DFT results

* reaction Mo(CH2CHCH2)Cp(CO)2(g) + 5 NH3(g) → Mo(s) + CH2CCH2(g) + 5 HCN(g) + 2 CO(g) + 8 H2(g): ωB97M-V with measured sublimation enthalpies (remark: this method missed its lab check) ΔHr at 298 K 10.54 eV